DFT results

cubic Mn₂Sb₂O₇ [Fd-3m, no. 227], fluorine substitutional on oxygen (F(O)) (4-fold site), 1 in 28 by DFT (r2SCAN) (remark: not the ground state; doubtful: the moment doesn't fit the electron count, so bands are partly filled on this k-mesh) -> calculated HOMO-LUMO energy gap ΔEHL 0.000 eV
orthorhombic Mg₂InSbN₄ [Pmn2₁, no. 31], sodium substitutional on magnesium (Na(Mg)), 1 in 16 by HISS -> calculated HOMO-LUMO energy gap ΔEHL 2.163 eV, total spin moment per cell 1 μB, highest spin moment of any atom 0.732 μB
In4Ga4SSe7 [Cm], Fe substituting for Ga (site 1 of 4), 1 in 8 by DFT (r2SCAN) -> calculated HOMO-LUMO energy gap ΔEHL 0.000 eV
tetragonal PbO [P4/nmm, no. 129], tantalum substitutional on lead (Ta(Pb)), 12.5% Ta by TM -> calculated HOMO-LUMO energy gap ΔEHL 0.000 eV
monoclinic MgNiF₅ [C2/c, no. 15] by CAM-B3LYP (remark: not the ground state) -> calculated HOMO-LUMO energy gap ΔEHL 6.175 eV, highest spin moment of any atom 0.875 μB
Hg5ZnSeTe5 [P1] by hybrid DFT (HSE06) -> calculated HOMO-LUMO energy gap ΔEHL 0.071 eV
ZnSnSb2 [I-42d], Bi substituting for Sb, 1 in 16 by PBEsol+D3(BJ) -> calculated HOMO-LUMO energy gap ΔEHL 0.000 eV
rhombohedral GaS [R-3m, no. 166], titanium substitutional on gallium (Ti(Ga)), 25% Ti by PBE0 -> calculated HOMO-LUMO energy gap ΔEHL 0.000 eV
orthorhombic LaSe₂ [Pma2, no. 28], phosphorus substitutional on selenium (P(Se)) (site 1 of 4), 1 in 16 by DFT-PBEsol -> calculated HOMO-LUMO energy gap ΔEHL 0.000 eV
rock-salt SnTe [Fm-3m, no. 225], bismuth substitutional on tellurium (Bi(Te)), 1 in 16 by hybrid DFT (HSE06) -> calculated HOMO-LUMO energy gap ΔEHL 0.000 eV
trigonal ordered WSe₀.₅Te₁.₅ [P-3m1, no. 164], neutral tungsten-on-tellurium antisite defect (W(Te)) (site 1 of 3), 48-atom cell by hybrid DFT (HSE06) -> calculated HOMO-LUMO energy gap ΔEHL 0.000 eV
trigonal ZrSn₃S₇Se [P3m1, no. 156], neutral lithium interstitial defect (Liᵢ), 36-atom cell by rVV10 -> calculated HOMO-LUMO energy gap ΔEHL 0.000 eV
monoclinic GaAl₅N₄P₂ [Cm, no. 8], germanium substitutional on phosphorus (Ge(P)) (site 2 of 2), 1 in 8 by DFT-PBEsol -> calculated HOMO-LUMO energy gap ΔEHL 0.000 eV
trigonal CdZn₇S₆Te₂ [P3m1, no. 156], iodine substitutional on tellurium (I(Te)) (site 1 of 2), 25% I by DFT-PBEsol -> calculated HOMO-LUMO energy gap ΔEHL 0.000 eV
monoclinic Al₂NP [Cm, no. 8], germanium substitutional on phosphorus (Ge(P)) (site 1 of 2), 1 in 8 by B3PW91 -> calculated HOMO-LUMO energy gap ΔEHL 0.000 eV
ZrTe3, sheet by hybrid DFT (HSE06) -> calculated HOMO-LUMO energy gap ΔEHL 0.000 eV